{"formula": "platinum dialuminide", "sg": "#225", "case": "fluorite-type structure, under a constant hydrostatic tension of 2 GPa, in tension along [100], other stresses relaxed, stress and strain counted from the hydrostatic state", "xc": "DFT (r2SCAN)", "remark": "past the first instability in r2SCAN", "minimum Al–Al distance at maximum stress among atoms that are neighbors in the unstrained crystal [angstrom]": 2.62, "d_max(Al–Al) at peak stress over the neighbour pairs of the undeformed lattice [angstrom]": 4.52, "smallest platinum–aluminum separation at maximum stress between atoms that were neighbours at zero strain [angstrom]": 2.92, "length of the longest original Pt–Al bond at the stress maximum [angstrom]": 2.92}